Relaxed structures from a DFT study of an adlayer of SiH on Ir(100)

They can include metastable forms and reference structures, such as a clean host or a free molecule. Learned potentials proposed many of the starting structures, and made any amorphous part.

A slab (H14Ir80Si14), relaxed in rev-vdW-DF2 with the first 48 atoms held:
108
Lattice="10.9144 0 0 0 10.9144 0 0 0 25" pbc="T T F"
Ir 0 0 6
Ir 2.729 0 6
Ir 5.457 0 6
Ir 8.186 0 6
Ir 0 2.729 6
Ir 2.729 2.729 6
Ir 5.457 2.729 6
Ir 8.186 2.729 6
Ir 0 5.457 6
Ir 2.729 5.457 6
Ir 5.457 5.457 6
Ir 8.186 5.457 6
Ir 0 8.186 6
Ir 2.729 8.186 6
Ir 5.457 8.186 6
Ir 8.186 8.186 6
Ir 1.364 1.364 7.929
Ir 4.093 1.364 7.929
Ir 6.822 1.364 7.929
Ir 9.55 1.364 7.929
Ir 1.364 4.093 7.929
Ir 4.093 4.093 7.929
Ir 6.822 4.093 7.929
Ir 9.55 4.093 7.929
Ir 1.364 6.822 7.929
Ir 4.093 6.822 7.929
Ir 6.822 6.822 7.929
Ir 9.55 6.822 7.929
Ir 1.364 9.55 7.929
Ir 4.093 9.55 7.929
Ir 6.822 9.55 7.929
Ir 9.55 9.55 7.929
Ir 0 0 9.859
Ir 2.729 0 9.859
Ir 5.457 0 9.859
Ir 8.186 0 9.859
Ir 0 2.729 9.859
Ir 2.729 2.729 9.859
Ir 5.457 2.729 9.859
Ir 8.186 2.729 9.859
Ir 0 5.457 9.859
Ir 2.729 5.457 9.859
Ir 5.457 5.457 9.859
Ir 8.186 5.457 9.859
Ir 0 8.186 9.859
Ir 2.729 8.186 9.859
Ir 5.457 8.186 9.859
Ir 8.186 8.186 9.859
Ir 6.813 4.095 11.748
Ir 9.559 4.095 11.748
Ir 1.366 1.362 11.764
Ir 4.09 1.362 11.764
Ir 6.824 1.355 11.768
Ir 9.547 1.355 11.768
Ir 1.374 4.094 11.753
Ir 4.083 4.094 11.753
Ir 1.367 6.826 11.765
Ir 4.091 6.826 11.765
Ir 6.825 6.834 11.769
Ir 9.547 6.834 11.769
Ir 1.36 9.551 11.772
Ir 4.097 9.551 11.772
Ir 6.827 9.552 11.775
Ir 9.544 9.552 11.775
Ir 8.185 2.786 13.674
Ir 8.187 5.404 13.675
Ir 5.472 2.752 13.76
Ir 10.898 2.754 13.762
Ir 5.474 5.435 13.764
Ir 10.899 5.437 13.761
Ir 2.728 0.012 13.875
Ir 5.49 0.018 13.905
Ir 10.881 0.018 13.904
Ir 2.728 2.759 13.913
Ir 2.729 5.432 13.914
Ir 2.729 8.179 13.875
Ir 5.49 8.172 13.904
Ir 10.882 8.172 13.904
Ir 8.185 0.035 13.952
Ir 8.186 8.154 13.952
Si 1.33 1.399 15.237
Si 4.126 1.398 15.237
Si 6.866 1.603 15.235
Si 9.505 1.602 15.235
Si 1.214 4.095 15.249
Si 4.243 4.093 15.249
Si 6.867 6.588 15.235
Si 9.505 6.587 15.235
Si 1.331 6.791 15.237
Si 4.128 6.791 15.237
Si 1.354 9.552 15.252
Si 4.103 9.552 15.252
Si 6.83 9.551 15.31
Si 9.541 9.552 15.31
H 1.328 1.404 16.73
H 4.128 1.404 16.729
H 6.825 1.548 16.73
H 9.543 1.548 16.73
H 1.243 4.095 16.744
H 4.215 4.093 16.744
H 6.828 6.64 16.729
H 9.546 6.639 16.729
H 1.328 6.788 16.729
H 4.13 6.788 16.73
H 1.381 9.553 16.744
H 4.076 9.553 16.744
H 6.795 9.552 16.802
H 9.576 9.553 16.802

A slab (H16Ir80Si16), relaxed in rev-vdW-DF2 with the first 48 atoms held:
112
Lattice="10.9144 0 0 0 10.9144 0 0 0 25" pbc="T T F"
Ir 0 0 6
Ir 2.729 0 6
Ir 5.457 0 6
Ir 8.186 0 6
Ir 0 2.729 6
Ir 2.729 2.729 6
Ir 5.457 2.729 6
Ir 8.186 2.729 6
Ir 0 5.457 6
Ir 2.729 5.457 6
Ir 5.457 5.457 6
Ir 8.186 5.457 6
Ir 0 8.186 6
Ir 2.729 8.186 6
Ir 5.457 8.186 6
Ir 8.186 8.186 6
Ir 1.364 1.364 7.929
Ir 4.093 1.364 7.929
Ir 6.822 1.364 7.929
Ir 9.55 1.364 7.929
Ir 1.364 4.093 7.929
Ir 4.093 4.093 7.929
Ir 6.822 4.093 7.929
Ir 9.55 4.093 7.929
Ir 1.364 6.822 7.929
Ir 4.093 6.822 7.929
Ir 6.822 6.822 7.929
Ir 9.55 6.822 7.929
Ir 1.364 9.55 7.929
Ir 4.093 9.55 7.929
Ir 6.822 9.55 7.929
Ir 9.55 9.55 7.929
Ir 0 0 9.859
Ir 2.729 0 9.859
Ir 5.457 0 9.859
Ir 8.186 0 9.859
Ir 0 2.729 9.859
Ir 2.729 2.729 9.859
Ir 5.457 2.729 9.859
Ir 8.186 2.729 9.859
Ir 0 5.457 9.859
Ir 2.729 5.457 9.859
Ir 5.457 5.457 9.859
Ir 8.186 5.457 9.859
Ir 0 8.186 9.859
Ir 2.729 8.186 9.859
Ir 5.457 8.186 9.859
Ir 8.186 8.186 9.859
Ir 1.364 1.364 11.754
Ir 4.093 1.364 11.754
Ir 6.821 1.364 11.754
Ir 9.55 1.364 11.754
Ir 1.364 4.093 11.754
Ir 4.093 4.093 11.754
Ir 6.821 4.093 11.754
Ir 9.55 4.093 11.754
Ir 1.364 6.821 11.754
Ir 4.093 6.821 11.754
Ir 6.822 6.821 11.754
Ir 9.55 6.822 11.754
Ir 1.364 9.55 11.754
Ir 9.55 9.55 11.754
Ir 4.093 9.55 11.754
Ir 6.822 9.55 11.754
Ir -0.001 0 13.883
Ir 2.728 0 13.883
Ir 5.457 0 13.884
Ir 8.185 0 13.883
Ir -0.001 2.729 13.883
Ir 2.728 2.729 13.883
Ir 5.457 2.729 13.883
Ir 8.185 2.729 13.883
Ir -0.001 5.457 13.883
Ir 2.728 5.457 13.884
Ir 5.457 5.457 13.883
Ir 8.185 5.457 13.883
Ir -0.001 8.186 13.883
Ir 2.728 8.186 13.883
Ir 5.457 8.186 13.883
Ir 8.185 8.186 13.884
Si 1.364 1.364 15.265
Si 4.093 1.364 15.265
Si 6.821 1.364 15.266
Si 9.55 1.364 15.266
Si 1.364 4.093 15.266
Si 4.092 4.093 15.266
Si 6.821 4.093 15.265
Si 9.55 4.093 15.265
Si 1.364 6.822 15.265
Si 4.093 6.822 15.266
Si 6.821 6.821 15.265
Si 9.55 6.821 15.265
Si 1.364 9.55 15.265
Si 4.093 9.55 15.266
Si 6.821 9.55 15.266
Si 9.55 9.55 15.266
H 1.365 1.365 16.757
H 4.092 1.365 16.757
H 6.821 1.365 16.757
H 9.55 1.365 16.757
H 1.363 4.093 16.757
H 4.092 4.093 16.757
H 6.821 4.094 16.757
H 9.549 4.094 16.757
H 1.363 6.822 16.757
H 4.093 6.822 16.757
H 6.822 6.822 16.757
H 9.55 6.821 16.757
H 1.364 9.55 16.757
H 4.092 9.55 16.757
H 6.821 9.55 16.757
H 9.549 9.55 16.757

A slab (H17Ir80Si17), relaxed in rev-vdW-DF2 with the first 48 atoms held:
114
Lattice="10.9144 0 0 0 10.9144 0 0 0 25" pbc="T T F"
Ir 0 0 6
Ir 2.729 0 6
Ir 5.457 0 6
Ir 8.186 0 6
Ir 0 2.729 6
Ir 2.729 2.729 6
Ir 5.457 2.729 6
Ir 8.186 2.729 6
Ir 0 5.457 6
Ir 2.729 5.457 6
Ir 5.457 5.457 6
Ir 8.186 5.457 6
Ir 0 8.186 6
Ir 2.729 8.186 6
Ir 5.457 8.186 6
Ir 8.186 8.186 6
Ir 1.364 1.364 7.929
Ir 4.093 1.364 7.929
Ir 6.822 1.364 7.929
Ir 9.55 1.364 7.929
Ir 1.364 4.093 7.929
Ir 4.093 4.093 7.929
Ir 6.822 4.093 7.929
Ir 9.55 4.093 7.929
Ir 1.364 6.822 7.929
Ir 4.093 6.822 7.929
Ir 6.822 6.822 7.929
Ir 9.55 6.822 7.929
Ir 1.364 9.55 7.929
Ir 4.093 9.55 7.929
Ir 6.822 9.55 7.929
Ir 9.55 9.55 7.929
Ir 0 0 9.859
Ir 2.729 0 9.859
Ir 5.457 0 9.859
Ir 8.186 0 9.859
Ir 0 2.729 9.859
Ir 2.729 2.729 9.859
Ir 5.457 2.729 9.859
Ir 8.186 2.729 9.859
Ir 0 5.457 9.859
Ir 2.729 5.457 9.859
Ir 5.457 5.457 9.859
Ir 8.186 5.457 9.859
Ir 0 8.186 9.859
Ir 2.729 8.186 9.859
Ir 5.457 8.186 9.859
Ir 8.186 8.186 9.859
Ir 4.097 1.36 11.745
Ir 6.833 1.365 11.743
Ir 6.822 4.093 11.746
Ir 6.811 6.822 11.743
Ir 9.546 6.826 11.745
Ir 4.093 9.539 11.743
Ir 1.365 9.55 11.746
Ir 6.822 9.55 11.739
Ir 9.55 9.561 11.742
Ir 1.347 1.375 11.768
Ir 9.559 1.374 11.755
Ir 1.364 4.093 11.822
Ir 4.083 4.11 11.768
Ir 9.56 4.076 11.768
Ir 1.382 6.812 11.768
Ir 4.084 6.812 11.756
Ir 8.205 0.019 13.849
Ir 2.758 2.7 13.755
Ir 5.497 2.707 13.824
Ir 8.147 5.479 13.824
Ir 10.886 5.486 13.755
Ir 5.439 8.167 13.849
Ir 8.166 8.206 13.848
Ir 10.893 8.225 13.824
Ir 2.751 10.875 13.825
Ir 5.478 10.895 13.848
Ir 0.037 0.065 13.892
Ir 8.251 2.765 13.893
Ir 5.393 5.421 13.893
Ir 2.692 8.121 13.893
Ir 0.108 2.837 14.238
Ir 2.621 5.35 14.238
Si 4.114 1.344 15.201
Si 6.846 1.375 15.23
Si 6.822 4.093 15.234
Si 6.798 6.812 15.23
Si 9.53 6.842 15.201
Si 1.364 9.55 15.234
Si 4.083 9.526 15.23
Si 6.822 9.55 15.238
Si 9.561 9.574 15.23
Si 1.527 1.34 15.309
Si 9.539 1.352 15.282
Si 4.117 3.931 15.312
Si 9.527 4.256 15.31
Si 1.202 6.845 15.311
Si 4.105 6.834 15.282
Si 0.601 3.33 16.604
Si 2.129 4.858 16.605
H 4.151 1.308 16.694
H 6.802 1.36 16.721
H 6.823 4.093 16.723
H 6.842 6.827 16.721
H 9.493 6.878 16.693
H 9.546 9.53 16.721
H 1.364 9.551 16.724
H 4.098 9.571 16.721
H 6.822 9.55 16.73
H 1.6 0.986 16.765
H 9.438 1.253 16.767
H 4.478 3.857 16.766
H 9.171 4.329 16.765
H 4.205 6.933 16.767
H 1.127 7.205 16.765
H 10.912 2.722 17.828
H 2.732 5.465 17.83
